DFT (PBEsol) predicts that cubic CaLaCoGa (space group F-43m, no. 216) (remark: not the ground state) has a bulk modulus B0 of 49 GPa.

DFT (PBEsol) predicts that KSnSe2S (space group P-1) has a conduction-band effective mass of 0.53 m_0.

DFT (r2SCAN) gives Pd4Pt2Ge3 (space group Amm2) (remark: doubtful: the cell and its end members may not have kept one structure) a mixing enthalpy with respect to P-62m Pt2Ge and P-62m Pd2Ge of -41.46 meV per atom.

DFT (LDA) predicts that Ga2Al4P3As3 (space group Pmm2) has a formation energy per atom of -0.47 eV atom⁻¹.

DFT (r2SCAN) gives trigonal Cu2InSb2 (space group P-3m1, no. 164) (constrained to the Zn2InSb2 lattice) a ρλ along the c-axis of 15.87 10⁻¹⁶ Ω m².

DFT (r2SCAN) gives trigonal BaLuO6Cl (space group P312, no. 149) a formation energy per atom of -1.38 eV atom⁻¹.

hybrid DFT (HSE06) gives cubic CrFe4Pd (space group F-43m, no. 216) a density of states within about 0.2 eV of the Fermi energy of 0.267 states/eV per atom, a spin polarization ratio near the Fermi energy of 6.42 %, a G_VRH of 66.83 GPa, a polycrystalline Young's modulus (Hill) of 171.0 GPa, an elastic stiffness c11 of 221.4 GPa and an elastic stiffness c12 of 82.86 GPa.

DFT (r2SCAN) predicts that orthorhombic Y2Se2Te (space group Immm, no. 71) (remark: without LO-TO splitting) has a highest Γ-point phonon frequency of 197 cm⁻¹.

r2SCAN+D3(BJ) predicts that cubic Mg2RuH6 (space group Fm-3m, no. 225) (remark: without LO-TO splitting) has a highest Γ-point phonon frequency of 2067 cm⁻¹.

DFT (r2SCAN) gives monoclinic LaAuSO2 (space group P2_1, no. 4) (remark: without LO-TO splitting) a highest Γ-point phonon frequency of 578 cm⁻¹.

HSE06@PBE gives tetragonal B3N2P (space group I-4m2, no. 119) (+4.5% [100] uniaxial strain, lateral dimensions fixed) a calculated bandgap energy of 2.01 eV.

PET-OMat-S (machine-learned potential) predicts that orthorhombic Mg2GeO4 (space group Imma, no. 74) (+2% [001] uniaxial strain, lateral dimensions fixed) has an energy relative to the unstrained structure of 2.731 meV per atom and a uniaxial stress (tension positive) of 4.015 GPa.

TASK gives monoclinic Rb2NaInI4 (space group P2/m, no. 10) a conduction-band effective mass of 0.69 m_0.

mBJ predicts that trigonal PbSiTeO6 (space group P312, no. 149) has a harmonic average of the effective mass of holes over crystal directions of 0.712 m_0.

HISS+SOC predicts that monoclinic Sr2YInAg2Se6 (space group Cm, no. 8) has a calculated minimum direct energy gap of 1.597 eV.

DFT (PBEsol) gives tetragonal Al2BP2As (space group I-4m2, no. 119) a bulk modulus B0 of 97 GPa.

hybrid DFT (HSE06) predicts that tetragonal ordered Hf0.25Ti0.75Zn (space group I4/mmm, no. 139) has a cell volume per atom of 16.2 Å³/atom.

SCAN predicts that tetragonal AgNiGaAl (space group P4mm, no. 99) has a density of states within about 0.2 eV of the Fermi energy of 0.249 states/eV per atom and a mean Fermi speed of 8.905 10⁵ m/s.

PET-OMAD-S+D3(BJ) (machine-learned potential) gives ZnCdSe2 (space group P3m1) (1 + 1 superlattice) a Tr(κL)/3 at 300 K of 4.899 W/mK, a 300 K lattice thermal conductivity (LTC) transverse to the c axis of 4.858 W/mK, a c-axis κ_lat at 300 K of 4.981 W/mK and an average lattice thermal conductivity of the isotopically pure crystal at 300 K of 4.996 W/mK.

DFT (r2SCAN) gives monoclinic NaYAs2O7 (space group C2, no. 5) (+2% strain applied along the [100] axis) a mean ε_trans of -0.525 %.

PET-OMat-S (machine-learned potential) gives rhombohedral ordered Ga0.75Al0.25N (space group R3m, no. 160) (remark: without LO-TO splitting) a highest Γ-point phonon frequency of 753 cm⁻¹.

rev-vdW-DF2 predicts that cubic ZrNiCuAl (space group F-43m, no. 216) (biaxial ε∥ = +1.5%, (001) plane) has a cell volume per atom of 14.7 Å³/atom.

PBE0 gives AcBr2I (space group Cmcm) (+3% uniaxial strain along [010]) a calculated bandgap energy of 4.46 eV.

DFT (LDA) predicts that tetragonal Ti2ZrNi (space group P4/mmm, no. 123) has a density of states within about 0.2 eV of the Fermi energy of 0.915 states/eV per atom and a mean Fermi speed of 2.884 10⁵ m/s.

DFT (PBEsol) gives rhombohedral ordered Mg0.75Zn0.25Se0.5Te0.5 (space group R3m, no. 160) a calculated minimum direct energy gap of 1.277 eV.

PBEsol on HSE06 bands with spin–orbit coupling predicts that AsNO (space group I212121) has a direction-averaged μe at 300 K of 109.0 cm2/V·s.

DFT (r2SCAN) predicts that Cs3At2IBr3Cl3 (space group Cm) has an average nearest-neighbor distance at the 14-coordinate Cs site of 4.024 Å.

SCAN+rVV10 predicts that hexagonal ZrRuZn (space group P-62m, no. 189) has a formation energy per atom of -0.44 eV atom⁻¹.

hybrid DFT (HSE06) predicts that Hf4NiCu (space group P4/mmm) has a density of states within about 0.2 eV of the Fermi energy of 0.513 states/eV per atom, a G_VRH of 61.86 GPa, a polycrystalline Young's modulus (Hill) of 159.6 GPa, an elastic stiffness c11 of 234.8 GPa, an elastic stiffness c12 of 56.14 GPa and an elastic stiffness c13 of 95.30 GPa.

SevenNet-l3i5 (machine-learned potential) predicts that tetragonal RuNiCu4 (space group P4/mmm, no. 123) has an elastic stiffness c44 of 89.04 GPa, a ν_VRH of 0.380, a speed of sound (longitudinal, polycrystalline) of 5.152 km s⁻¹, a polycrystalline shear wave velocity of 2.267 km s⁻¹ and a Debye temperature from elastic constants of 333.1 K.

DFT (r2SCAN) gives MgHfPtPd (space group F-43m) a cell parameter a of 6.472 Å, a mass density of 12.36 g cm⁻³ and a ⟨dNN⟩ of 2.802 Å.

DFT (r2SCAN) gives monoclinic SrTeF6 (space group C2/m, no. 12) a mean clamped-ion dielectric constant of 2.053 and a polarization-averaged long-wavelength refractive index of 1.433.